non-crystalline HfO2 with 6.7 surface OH groups per square nanometer, reaction O-H* + HfCpCl3 → O-Hf(C5H5)Cl2* + HCl (HfCpCl3 = trichloro(cyclopentadienyl)hafnium) at a full inhibitor layer of aniline (bound by aniline + OH* → C6H6N* + H2O; 4.2 per nm²), less one molecule per cell,, 1.19 nm² periodic slab model by rev-vdW-DF2//r2SCAN+rVV10 (remark: not checked against measurements; one patch of a glass that a learned potential made; other bonds change too) -> reaction energy from the separated reactants to the separated products 0.59 eV